Calculated properties

monoclinic IrPdSi₂ in P2₁/m, no. 11, (010) surface plane, t_film = 10.5 Å
functional: r²SCAN+SOC
DOS within ~0.2 eV of EF: 0.346 states/eV per atom

tetragonal CeAu₄Zn₂ in I4/mmm, no. 139
functional: r²SCAN
volume: 18.7 Å^3/atom